Calculated properties

We ran PET-OMat-S (machine-learned potential) on RhZnSb (F-43m) (remark: without LO-TO splitting) and found that its top zone-centre optical mode is 176 1/cm.
We ran SevenNet-0 (machine-learned potential) on ZrNbN (P4/nmm) (remark: without LO-TO splitting) and found that its top zone-centre optical mode is 495 1/cm.